Computed values

At the r2SCAN+rVV10 level, an YSi2(10-10) [P6/mmm]/In2O3(110) [Ia-3] junction shows a minimum distance across the interface d_min of 1.61 Å and an interface dipole of 0.48 eV.
At the r2SCAN with HSE06 band edges level, a film of Ni3Si on Si(110), with Pt segregated at the interface (remark: this method failed its lab check) shows an n-type SBH of 0.66 eV and a p-type SBH of 0.46 eV.
According to r2SCAN+rVV10, a Mo5Si3(101) [I4/mcm]/Ba3P2O8(0001) [R-3m] junction has a minimum distance across the interface d_min of 2.08 Å and an interface dipole of 3.29 eV.
According to HSE06 + spin-orbit coupling, an InxGa1−xAs (x = 0.0625)/InxAl1−xP (x = 0.375) heterostructure grown on GaAs(001) has a CBM of In0.375Al0.625P relative to In0.0625Ga0.9375As of 0.119 eV, a VBM of In0.0625Ga0.9375As relative to In0.375Al0.625P of 0.830 eV, a calculated bandgap of In0.0625Ga0.9375As of 1.191 eV and a calculated bandgap of In0.375Al0.625P of 2.141 eV.